PET-OMat-S (machine-learned potential) run on Ta4TiV3Fe4 (P2/m) finished: bulk modulus B0 = 191 GPa
DFT-PBEsol run on Y3Sc2AlIn2N8 (P2/m) finished: bulk modulus B0 = 177 GPa
PET-MAD-S 1.6 (machine-learned potential) run on TiTa2W4 (C2/m, no. 12) finished: bulk modulus B0 = 180 GPa
DFT-PBEsol run on Ga5AlP4As2 (Cm) finished: bulk modulus B0 = 80 GPa
DFT-PBEsol run on Ti2NiAl (I4/mmm, no. 139) finished: bulk modulus B0 = 137 GPa
MACE-MPA-0 (machine-learned potential) run on Co3Cu4Al7 (P4/mmm, no. 123) finished: bulk modulus B0 = 151 GPa
PET-OMAD-S (machine-learned potential) run on Ba4Pt4Ga6SnPb (P1, no. 1) finished: bulk modulus B0 = 56 GPa
DFT-r2SCAN run on ordered CaPbTe1.5S0.5 (I4/mmm, no. 139) finished: bulk modulus B0 = 44 GPa
PET-MAD-S 1.6 (machine-learned potential) run on Ag2GeSiTe4 (Fmm2) finished: bulk modulus B0 = 34 GPa
DFT-PBEsol run on VCr8 (I4/mmm) finished: bulk modulus B0 = 273 GPa
DFT-PBEsol run on Ga2Al2P3Sb (P3m1) finished: bulk modulus B0 = 74 GPa
DFT-PBEsol run on CaCoNiGe2 (I-4m2, no. 119) finished: bulk modulus B0 = 101 GPa
SevenNet-l3i5 (machine-learned potential) run on ordered Sr0.25Ca0.75Cu (P3m1, no. 156) finished: bulk modulus B0 = 24 GPa
DFT-r2SCAN run on Cu4In3Bi (Pmm2, no. 25) finished: bulk modulus B0 = 81 GPa
DFT (LDA) run on Ba2ZrTaO6 (Fm-3m, no. 225) finished: bulk modulus B0 = 191 GPa
PET-OMAD-S+D3(BJ) (machine-learned potential) run on Al4PAsSb2 (P3m1) finished: bulk modulus B0 = 65 GPa